[HSE] cubic HgCoF6 (space group Fm-3m): E_form = -1.63 eV per atom
[r²SCAN] triclinic CaAg4O3 (space group P1): atomic volume = 15.9 Å^3/atom
[PBEsol+DMFT at 600 K with a fixed double counting, paramagnetic] tetragonal HfVCrC (space group P4/nmm), double counting: fixed, bands: pbesol, kelvin: 600: DMFT-calculated electronic gap of the paramagnet = 0.0 eV, DMFT mass enhancement = 1.40, linear specific-heat coefficient γ (DMFT, per f.u.) = 13.7 mJ/(mol K²), largest PM-state long-lived site magnetic moment along one axis calculated with DMFT = 0.63 Bohr magnetons, largest DMFT instantaneous local moment m_inst along the spin quantisation axis = 2.16 Bohr magnetons
[r2SCAN+U] monoclinic Ni3Pa2O8 (space group C2/m): E_form = -2.57 eV per atom
[r²SCAN] LiMgGaAlPbBi (space group Pm): density ρ = 6.26 g/cm³, formation energy with respect to competing phases = 54 meV/atom, cohesive energy (E_coh) = 2.69 eV per atom, N(EF) = 0.22 per eV per atom
[r²SCAN] orthorhombic Co3Si5 (space group Cmcm): density ρ = 5.52 g/cm³, formation energy with respect to competing phases = 19 meV/atom, cohesive energy (E_coh) = 5.09 eV per atom, N(EF) = 0.17 per eV per atom
[r²SCAN] monoclinic La4Y2O9 (space group C2/m), (401)-oriented surface: surface energy γ = 0.97 J/m^2
[r2SCAN+U] monoclinic V2SiO6 (space group C2/m): E_form = -2.59 eV per atom
[r2SCAN+rVV10] InGaGeTe (space group Pmma), (001) surface: surface energy γ = 0.64 J/m^2
[GGA-PBEsol] monoclinic Tl2Hg3Te4 (space group C2/c): net magnetization = 0.00 μB per atom
[r²SCAN] tetragonal Hf2TiVAs2 (space group P-4m2): theoretical VBM–CBM gap = 0.00 eV
[PET-MAD, harmonic, on a structure that the potential relaxed and DFT didn't] Bi2CuInO6 (space group C2/m): lowest Γ-point optical phonon frequency from a machine-learned potential (negative if imaginary) = 68 cm-1, ω_max(Γ) (MLIP, no LO-TO splitting) = 586 cm-1, lowest cell-doubling zone-boundary phonon frequency (MLIP, imaginary modes shown as negative) = 13 cm-1, frequency of the most unstable phonon mode with a machine-learned interatomic potential (negative, or 0 if all modes are stable) = 0 cm-1, highest phonon frequency from a machine-learned interatomic potential = 607 cm-1, average vibrational frequency calculated with a machine-learned force field = 266 cm-1
[r²SCAN] monoclinic BaRh2SiS6 (space group C2/m): net magnetization = 0.00 μB per atom
[r2SCAN+U] rhombohedral La13Ti10OsO42 (space group R3): net magnetization = 0.00 μB per atom
[r2SCAN+rVV10] cubic Ag3AuTe2 (space group I4132): density ρ = 9.25 g/cm³, formation energy with respect to competing phases = 2 meV/atom, cohesive energy (E_coh) = 3.13 eV per atom [experimental value: density 9.214 g/cm³ (petzite, X-ray)]
[r²SCAN] Al(NO3)3 (space group P-3c1): atomic volume = 14.0 Å^3/atom
[r²SCAN] Sr2TeO5 (space group Pnma): E_form = -2.33 eV per atom
[r²SCAN] trigonal V3Mn2Co (space group P-3m1): net magnetization = 0.33 μB per atom
[r²SCAN] tetragonal K5Ag4TbCu4F32 (space group P4), (110)-oriented surface (remark: perhaps lowered by a distortion): surface energy γ = 0.29 J/m^2
[r²SCAN] orthorhombic Ba3ScInN4 (space group Pnna): atomic volume = 20.3 Å^3/atom
[r²SCAN] Mo3N4 (space group P-31m): maximum atomic magnetic moment μ_max = 1.09 Bohr magnetons, spontaneous magnetization = 0.00 T, abs((N_↑ − N_↓)/(N_↑ + N_↓)) at EF = 0.00 %, energy advantage of parallel spin alignment over the best alternative arrangement = -110 meV per magnetic atom
[r²SCAN] rhombohedral PtGaSi (space group R-3m): B0 = 143 GPa
[r²SCAN] Fe2CoNi2Pt (space group P4/mmm), (103) surface: electron work function = 4.91 eV
[r²SCAN] Ag3PdGaO4 (space group P-1): E_form = -0.82 eV per atom
[r2SCAN+rVV10] trigonal ScInSb2 (space group P3m1): atomic volume = 30.3 Å^3/atom
[GGA-PBEsol] Ti3Fe4Ge (space group Im-3m): net magnetization = 0.00 μB per atom
[r2SCAN+rVV10] monoclinic Y2MnBBi (space group P2/c): density ρ = 6.98 g/cm³, formation energy with respect to competing phases = 69 meV/atom, cohesive energy (E_coh) = 4.82 eV per atom, N(EF) = 0.46 per eV per atom
[r2SCAN+U] triclinic CuCoInO4 (space group P1): E_form = -1.30 eV per atom
[r2SCAN+rVV10] CuCo2Se3 (space group Cmcm): E_form = -0.11 eV per atom
[r²SCAN] tetragonal Fe5B3 (space group I4/mcm): atomic volume = 9.0 Å^3/atom
[r²SCAN] orthorhombic SrCu2RhN3 (space group Pmm2): density ρ = 5.68 g/cm³, formation energy with respect to competing phases = 225 meV/atom, cohesive energy (E_coh) = 4.26 eV per atom, N(EF) = 0.33 per eV per atom
[r²SCAN] triclinic CaAlO2 (space group P-1): atomic volume = 13.0 Å^3/atom